First-principles data

InGaZnO₄ quenched into the amorphous state at 3 K ps⁻¹, O atom (bonded to 1 In, 2 Ga and 1 Zn; 2.70 Å from the defect) at an O vacancy holding one H (charge +1; as H on metal; the missing O was bonded to 3 In; nearest metals In at 1.9 Å, In at 2.2 Å, In at 2.3 Å, Ga at 2.9 Å and Ga at 3.5 Å) by DFT (r2SCAN) (remark: not checked against measurements; a learned potential made the glass; without the cell's charged background, about 0.2 eV higher per unit of positive charge; with the core hole its sign may differ) → ΔE_B(O 1s, initial state) with respect to the pristine-film O average -0.21 eV, initial-state oxygen 1s core-electron binding energy minus that of the same atom without the defect 0.14 eV